Calculated properties

rhombohedral boron selenide (B2Se3) [R-3c, rhombohedral] | r²SCAN+rVV10 | wavenumber of the lowest-lying optical phonon at the Brillouin zone centre (negative if imaginary): 31.69 cm⁻¹
GaBP2 [P3m1], -1% uniaxial strain along [0001] | GGA-PBE | wavenumber of the lowest-lying optical phonon at the Brillouin zone centre (negative if imaginary): 117.1 cm⁻¹
ordered In0.75Ga0.25Se0.75S0.25, 2D sheet, +1.5% biaxial strain in its plane | GGA-PBEsol | wavenumber of the lowest-lying optical phonon at the Brillouin zone centre (negative if imaginary): 41.39 cm⁻¹
orthorhombic ordered Zr0.5Ti0.5Si [Pmmn, orthorhombic] | PET-OMAD-S (machine-learned potential) | wavenumber of the lowest-lying optical phonon at the Brillouin zone centre (negative if imaginary): -76.57 cm⁻¹